compound	symmetry	case	theory	result
YScCoRuGa2 (011) surface	Pmc21	-	r2SCAN	r2SCAN-calculated energy of nondissociative adsorption of N2 -1.61 eV
Sc4Hf3ZrFe16	P-43m	(111) surface	r2SCAN	E_surf 2.29 J/m^2
Na5Li(C2O4)3	P-1	-	HSE06	calculated energy band gap 4.96 eV
ZnIn2SnSb4 (102) surface	I-42m	-	r2SCAN+rVV10	E_surf 0.61 J/m^2